DFT results

Compound & Symmetry & System & Functional & Remark & Isotropic ¹¹⁵In hyperfine coupling a [MHz] & Axial ¹¹⁵In hyperfine coupling b (A∥ = a + 2b) [MHz] \\
\hline
IGZO (InGaZnO4) & No. 10 & nitrogen at an interstitial site, Ga and Zn ordered in rows, charge +2, spin 1/2, about Cs symmetry, nucleus: In with 6 O at 2.10 to 2.39 Å, 3.07 Å from the atom with the most spin, mean of 2 alike & DD-PBE0 on HSE06 geometries & the isotropic part lacks core polarization & 50.1 & 3.18 \\